Simulation summary

compound & space group & system & theory & third-order force as a percentage of the second-order force for classical thermal displacements & 100 × τ$_{4ph}$⁻¹/τ$_{total}$⁻¹ for heat-carrying modes & tunnelling contribution as a percentage of thermal conductivity \\
\hline
Ba$_2$HfS$_2$Se$_2$ & I4/mmm, no. 139 & at 300 K & r2SCAN+rVV10 & 17 & 15 & 8 \\